DFT results

Crystal	Space group	Method	Mean atoms-in-molecules (AIM) basin volume for Y [Å³]	Mean atoms-in-molecules (AIM) basin volume for Ir [Å³]	Mean atoms-in-molecules (AIM) basin volume for As [Å³]
YIrAs	P-62m, no. 189	r²SCAN	14.2	21.3	19.3